formula; space group; system; method; remark; result
Y2Pt3PdGe4 (yttrium platinum palladium germanide); No. 21; -; GGA-PBEsol; -; average DOS within approximately ±0.4 eV of the Fermi level 0.484 states/eV per atom
MgZn3S2Te2; Pm; -; r²SCAN; -; bulk modulus B0 55 GPa
In3GaAs4; Amm2; -; mBEEF; doubtful: it includes the strain energy of another functional's geometry; E_mix (ref. InAs and GaAs, both P42/mnm) 20.26 meV/atom
CaCu2P2; P4/nmm; neutral Ca-on-Cu antisite (5-fold site), 30-atom cell, from the pure elements; SCAN; doubtful: it includes the strain energy of another functional's geometry; ΔEf 0.8 eV
PtNiAl2; Fm-3m; -; HSE; -; "average DOS within approximately ±0.2 eV of the Fermi level 0.292 states/eV per atom; average Fermi velocity 10.50 10⁵ m/s"
Y2GaSnGe; Cm; -; r²SCAN; -; calculated band gap 0.0 eV
Co3Al3Si4 (cobalt aluminum silicide); No. 229; Sn dopant on an Al site (SnAl), 1 in every 12 substituted; r2SCAN-L; -; average DOS within approximately ±0.4 eV of the Fermi level 0.297 states/eV per atom
intermetallic Sr5Cu3; No. 69; Pd dopant on a Cu site (PdCu) (8-fold site), 1 in every 12 substituted; HSE; -; ΔE_sub -1.4 eV
intermetallic W4Mo3; No. 160; -; GGA-PBEsol; -; volume 16 Å³ per atom
β-YPS; -; Hf dopant on an Y site (HfY), 1 in every 6 substituted; BEEF-vdW; -; "net spin magnetization integrated over the cell 0.999 μB; largest on-site spin moment 0.539 μB"
Y2GeAs; -; (010)-oriented film, ≈11-Å-thick layer with the outermost Y substituted by Sc, indices in the ordered crystal's lattice basis; GGA-PBEsol; -; average DOS within approximately ±0.2 eV of the Fermi level 0.531 states/eV per atom
Pd8Al7Ga; I4/mmm; close pair; HSEsol; doubtful: it includes the strain energy of another functional's geometry; binding energy Eb of the defect pair (negative for attraction) 0.001 eV
kagome potassium vanadium antimonide; -; Bi dopant on a Sb site (Bi_Sb) (6-fold site), 1 in every 15 substituted; GGA-PBEsol; -; ΔE_sub 0.7 eV
intermetallic Mg4RhAg; No. 123; Zn dopant on an Ag site (ZnAg), 1 in every 4 substituted; HSE; doubtful; average DOS within approximately ±0.4 eV of the Fermi level 0.235 states/eV per atom
NiSnTe4; P2/m; -; HSE; -; average DOS within approximately ±0.4 eV of the Fermi level 0.412 states/eV per atom
ZrFeSb (zirconium iron antimonide); No. 186; (10-10) slab, t_film = 11.2 Å; GAM; -; "average DOS within approximately ±0.2 eV of the Fermi level 0.873 states/eV per atom; spin polarization near EF -50.04 %; largest on-site spin moment 2.965 μB"